DFT results

Task: estimate the PBE+U result for orthorhombic AgFeVO4 in Imma, No. 74.
Answer: largest atomic spin magnetic moment 3.750 μ_B

Q: What does DFT (PBE) give for hexagonal La2Pd4Ga3Al3 in P6/mmm, No. 191 (+1% biaxial strain in the (10-10) plane)?
A: The density of electronic states g(E) within roughly 0.4 eV on either side of the Fermi level is 0.440 states/eV per atom, the E(ε) − E(0) is 2.154 meV/atom and the average in-plane stress (tensile positive) is 1.776 GPa.